TlIn2TaCl8 (space group P-1)
functional: r²SCAN+rVV10
volume: 29.5 Å³/atom

Pt2.25Sc0.75In (space group Pm-3m), disordered solid solution
functional: r2SCAN
remark: The cell didn't keep the structure that is given, since its atoms moved up to 1.0 Å from their sites and it was strained by 8%, so its values are those of a distorted form
volume: 17.5 Å³/atom

ErTeI (space group Pmmn)
functional: r²SCAN+rVV10
volume: 37.0 Å³/atom

(WxTa1−x)2B (x = 0.25) (space group I4/mcm), disordered solid solution
functional: r2SCAN
remark: The cell didn't keep the structure that is given, since the atoms of one kind of site moved 0.22 Å together, so its values are those of a distorted form
volume: 13.2 Å³/atom

Bi5Fe2O12 (space group C2/m)
functional: r²SCAN+U
volume: 13.6 Å³/atom

BaMnC (space group P4/nmm)
functional: r²SCAN+rVV10
volume: 20.4 Å³/atom

CuPS3 (space group R-3)
functional: r²SCAN+rVV10
volume: 18.9 Å³/atom

barium hydrosulfide (Ba(SH)2) (space group P-3m1)
functional: r²SCAN+rVV10
volume: 24.6 Å³/atom